DFT results

1. SnF4(001), reaction Sn(HCOO)2* + F* + HCOOH(g) → Sn(HCOO)3* + HF(g) at a top Sn atom (originally bonded to 6 F), 1.65 nm² cell: r²SCAN+rVV10 (remark: not checked against measurements) reaction energy of the ligand's uptake 0.06 eV
2. ScF₃ (100) facet at its site of sixfold coordination, reaction Sc* + PMe3(g) → Sc(PMe3)* at a top Sc atom (originally bonded to 6 F), 1.62 nm² slab cell: rev-vdW-DF2//r²SCAN+rVV10 (remark: not checked against measurements; a state may be metastable) reaction energy of the ligand's uptake -1.09 eV
3. (101̄0)-oriented LaCl₃ surface, reaction La* + Cl* + CH3OH(g) → La(OCH3)* + HCl(g) at a top La atom (originally bonded to 8 Cl), 1.96 nm² slab cell: r²SCAN+rVV10 (remark: not checked against measurements) reaction energy of the ligand's uptake 0.50 eV
4. fluorinated m-ZrO₂(1̄11), F areal density 18.0 × 10¹⁴ cm⁻², reaction Zr(CF3COO)* + F* + CF3COOH(g) → Zr(CF3COO)2* + HF(g) at a top Zr atom (originally bonded to 6 F; already out on the surface, 6.4 Å from its lattice site), on a reconstructed surface, cell area 1.33 nm²: rev-vdW-DF2//r²SCAN+rVV10 (remark: not checked against measurements; a state may be metastable; the surface has many rebuilt forms, and lower ones may exist; the surface is metastable, as it has a lower form) reaction energy of the ligand's uptake -0.23 eV
5. NiCl2(10-14) with one added NiCl2 unit, reaction Ni(OCH3)* + Cl* + CH3OH(g) → Ni(OCH3)2* + HCl(g) at the added Ni atom (originally bonded to 4 Cl), 1.44 nm² cell: rev-vdW-DF2//r²SCAN+rVV10 (remark: not checked against measurements; its electronic state is in doubt) reaction energy of the ligand's uptake 0.27 eV
6. β-ZrF₄(100) with one extra ZrF₄ unit, reaction ZrBr3* + F* + HBr(g) → ZrBr4* + HF(g) at the added Zr atom (originally bonded to 6 F), 1.54 nm² slab cell: ωB97M-V//r²SCAN+rVV10 (remark: not checked against measurements; a state may be metastable) reaction energy of the ligand's uptake 0.55 eV
7. fluorinated rutile SnO₂ (110) facet with 9.3 × 10¹⁴ F atoms/cm², reaction Sn(N2H4)* + N2H4(g) → Sn(N2H4)2* at a top Sn atom (originally bonded to 5 O and 1 F), 1.29 nm² slab cell: r²SCAN+rVV10 (remark: not checked against measurements; a state may be metastable; sensitive to the slab's thickness) reaction energy of the ligand's uptake 0.18 eV
8. β-ZrF₄ (100) facet, reaction Zr* + DME(g) → Zr(DME)* (DME = 1,2-dimethoxyethane) at a top Zr atom (originally bonded to 6 F), 1.54 nm² slab cell: r²SCAN+rVV10 (remark: not checked against measurements) reaction energy of the ligand's uptake -1.85 eV
9. GaN(0001) with 75 % Cl coverage relative to top-layer Ga, reaction GaI* + Cl* + HI(g) → GaI2* + HCl(g) at a top Ga atom (originally bonded to 3 N and 2 Cl), 1.05 nm² slab cell: rev-vdW-DF2//r²SCAN+rVV10 (remark: not checked against measurements; a state may be metastable; the polar slab has an unscreened field) reaction energy of the ligand's uptake 2.96 eV
10. adsorbate-free Y₂O₃(111) (bixbyite), reaction YCl3* + PEt3(g) → YCl3(PEt3)* at a top Y atom (originally bonded to 5 O), 1.94 nm² slab cell: HSE06-D3(BJ)//r²SCAN+rVV10 (remark: not checked against measurements; a state may be metastable) reaction energy of the ligand's uptake -0.67 eV
11. α-AlF₃(011̄2) at its sixfold-coordinated site, reaction AlH* + F* + SiH4(g) → AlH2* + SiH3F(g) at a top Al atom (originally bonded to 6 F), 1.92 nm² slab cell: rev-vdW-DF2//r²SCAN+rVV10 (remark: not checked against measurements) reaction energy of the ligand's uptake 1.03 eV
12. (011̄2)-oriented InF₃ surface, reaction In(OH)* + F* + H2O(g) → In(OH)2* + HF(g) at a top In atom (originally bonded to 6 F), 1.17 nm² slab cell: rev-vdW-DF2//r²SCAN+rVV10 (remark: not checked against measurements) reaction energy of the ligand's uptake 0.10 eV
13. (011̄2) GaF₃ with one additional GaF₃ unit, reaction Ga* + F* + Zn(C2H5)2(g) → Ga(C2H5)* + ZnF(C2H5)(g) at the added Ga atom (originally bonded to 6 F), 2.01 nm² slab cell: rev-vdW-DF2//r²SCAN+rVV10 (remark: not checked against measurements) reaction energy of the ligand's uptake -0.95 eV
14. β-PbF₂ (111) facet, reaction Pb* + F* + Zn(C2H5)2(g) → Pb(C2H5)* + ZnF(C2H5)(g) at a top Pb atom (originally bonded to 7 F), 1.35 nm² slab cell: RPBE//r²SCAN+rVV10 (remark: not checked against measurements; may include a rearrangement of the surface) reaction energy of the ligand's uptake 2.98 eV
15. bare rutile GeO2(110), reaction Ge(hfac)2* + Hhfac(g) → Ge(hfac)3* + H* (on O) at a top Ge atom (originally bonded to 5 O), 1.43 nm² cell: ωB97M-V//r²SCAN+rVV10 (remark: not checked against measurements; a state may be metastable; crowded by its periodic images; sensitive to the slab's thickness) reaction energy of the ligand's uptake -1.21 eV
16. fluorinated MgO(111), with 13.1 F per nm², reaction Mg(CH3)* + F* + CH4(g) → Mg(CH3)2* + HF(g) at a top Mg atom (originally bonded to 3 O and 3 F), 1.22 nm² slab cell: RPBE//r²SCAN+rVV10 (remark: not checked against measurements) reaction energy of the ligand's uptake 3.37 eV
17. clean (010)-oriented β-Ga₂O₃ slab, reaction Ga* + Hacac(g) → Ga(acac)* + H* (on O) at a top Ga atom (originally bonded to 3 O), 1.37 nm² slab cell: r²SCAN+rVV10 (remark: not checked against measurements; the surface is metastable, as it has a lower form) reaction energy of the ligand's uptake -3.84 eV
18. bare bixbyite Sc2O3(111), reaction Sc(hfac)2* + Hhfac(g) → Sc(hfac)3* + H* (on O) at a top Sc atom (originally bonded to 5 O), 1.67 nm² cell: HSE06-D3(BJ)//r²SCAN+rVV10 (remark: not checked against measurements; a state may be metastable; crowded by its periodic images; the last uptake includes an O atom's return to its site) reaction energy of the ligand's uptake -1.89 eV
19. CoCl2(10-14) with one added CoCl2 unit, reaction CoI* + Cl* + HI(g) → CoI2* + HCl(g) at the added Co atom (originally bonded to 4 Cl), 1.49 nm² cell: rev-vdW-DF2//r²SCAN+rVV10 (remark: not checked against measurements; its electronic state is in doubt) reaction energy of the ligand's uptake -0.32 eV
20. CuBr(110), reaction Cu(NH3)* + NH3(g) → Cu(NH3)2* at a top Cu atom (originally bonded to 3 Br), 1.78 nm² cell: r²SCAN+rVV10 (remark: not checked against measurements; a state is an ion pair, not a neutral adsorbed molecule; the whole slab distorted, so it may not be the real surface) reaction energy of the ligand's uptake -0.88 eV
21. bare rutile TiO2(110), reaction Ti* + CH3SH(g) → Ti(SCH3)* + H* (on O) at a top Ti atom (originally bonded to 5 O), 1.15 nm² cell: rev-vdW-DF2//r²SCAN+rVV10 (remark: not checked against measurements; sensitive to the slab's thickness) reaction energy of the ligand's uptake -1.05 eV